According to r²SCAN, BiP6Pt4 in C2/c has a density of 10.33 g/cc, a formation energy ΔEcp relative to the most competing phases of 32 meV atom⁻¹, an E_coh of 4.79 eV per atom and a DOS at the Fermi level of 0.22 per eV per atom.